According to ωB97X-D3(BJ), the post-reaction complex of the silylation Al(CH₃)₂Cl + SiH₄ → Al(SiH₃)(CH₃)₂ + HCl in the gas phase (calculated as a singlet) has a distance between the H and Cl atoms that become bonded in the reaction of 1.29 Å and a Mayer bond order of the H–Cl bond formed in the reaction of 0.92.

At the ωB97X-D3(BJ) level, the transition state (TS) of the reaction SiCl₃(CH₂CH₂CH₃)(g) + Si(OH)(OSiH₃)₃(g) → Si(OSiH₃)₃(OSiCl₂(CH₂CH₂CH₃))(g) + HCl(g) (singlet path; second reactant: a molecular model of a lone silanol; surface modeled: silica) shows a d(H–Cl) of the forming bond of 1.76 Å and a Mayer bond order between the bond-forming H and Cl atoms of 0.33.

According to ωB97X-D3(BJ), the gas-phase addition Nb((CH3)3CN)(N(CH3)2)3 + HCl → Nb((CH3)3CNH)(N(CH3)2)3Cl has a d(H–Cl) of the broken bond in the product of 2.51 Å, a Mayer bond order between the formerly bonded H and Cl atoms in the product of 0.00, a r_Nb–Cl (new bond, product geometry) of 2.50 Å, a Nb-Cl Mayer BO (bond formed, product) of 0.97, a r_H–N (new bond, product geometry) of 1.01 Å and a H-N Mayer BO (bond formed, product) of 0.91.

According to ωB97X-V, an intermediate of the gas-phase reaction WCl5 + Si(NH2)4 → W(NHSi(NH2)3)Cl4 + HCl (doublet, whose only reacting bonds are the old H-N and the new W-N; second reactant: a molecular model of an amino group; surface modeled: silicon nitride) has a distance between the H and Cl atoms that become bonded in the reaction of 2.22 Å and a Mayer bond order of the H–Cl bond formed in the reaction of 0.16.

According to ωB97X-D3(BJ), the transition state of the gas-phase reaction WCl5 + Si(OOH)(OSiH3)3 → W(OOSi(OSiH3)3)Cl4 + HCl (doublet path; second reactant: a molecular model of a hydroperoxide; surface modeled: silica) has a d(H–Cl) of the forming bond of 1.44 Å and a Mayer bond order between the bond-forming H and Cl atoms of 0.65.

According to ωB97X-D3(BJ), the transition state of the gas-phase reaction HfCpCl3 + cyclo[NHSiH2NHSiH2] → Hf(cyclo[NSiH2NHSiH2])CpCl2 + HCl (singlet path; second reactant: a molecular model of a silazane ring of two Si; surface modeled: silicon nitride) has a d(H–Cl) of the forming bond of 1.50 Å and a Mayer bond order between the bond-forming H and Cl atoms of 0.61.

At the ωB97X-D3(BJ) level, the reactant-side complex (SiCl₃(CH₂CH₂CH₃) + HOSiH₂OSiH₂OH → SiCl₂(CH₂CH₂CH₃)(OSiH₂OSiH₂OH) + HCl, gas phase) (singlet; second reactant: a molecular model of a pair of neighbouring silanols; surface modeled: silica) shows a distance between the H and Cl atoms that become bonded in the reaction of 2.62 Å and a Mayer bond order of the H–Cl bond formed in the reaction of 0.04.